Calculated properties

TiSnS4 [P3m1], -1.5% uniaxial strain along [11-20]; PBE+D3(BJ) (remark: doubtful: the gap is so narrow that the bands may be inverted); hole mass (harmonic mean over directions) 0.222 m_e
Sr2PbSnO6 [I4/m]; PBE (remark: doubtful); hole mass (harmonic mean over directions) 2.454 m_e
MgZn2O3 [Cm], uniaxial strain ε = +1.6% along [100]; LDA; hole mass (harmonic mean over directions) 0.674 m_e
ordered Sb2S0.5Se2.5, 2D slab; PBE; hole mass (harmonic mean over directions) 0.713 m_e
Cu4InGa3O8 [P-3m1], -1% biaxial strain in the (10-10) plane; PBEsol (remark: doubtful); hole mass (harmonic mean over directions) 2.977 m_e
Cu2InAlO4 [P2/m]; PBE; hole mass (harmonic mean over directions) 1.160 m_e
ScAl3O6 [R3], -0.5% biaxial strain in the (0001) plane; rSCAN (remark: doubtful); hole mass (harmonic mean over directions) 2.886 m_e
WSSe [Cm], -1.5% uniaxial strain along [010]; GFN1-xTB (tight binding); hole mass (harmonic mean over directions) 0.676 m_e; energy relative to the unstrained cell 2.450 meV/atom; uniaxial stress, positive in tension -3.013 GPa
ZrSi2O6 [C222]; optB88-vdW (remark: doubtful); hole mass (harmonic mean over directions) 1.957 m_e
Al5P2As2Sb [Imm2]; WC (remark: doubtful); hole mass (harmonic mean over directions) 0.392 m_e
Y3Sc2InN6 [P2/m]; PBE; hole mass (harmonic mean over directions) 0.479 m_e
KNaSe [P4/nmm], in the unit cell of NaAgSe; LDA (VWN); hole mass (harmonic mean over directions) 1.607 m_e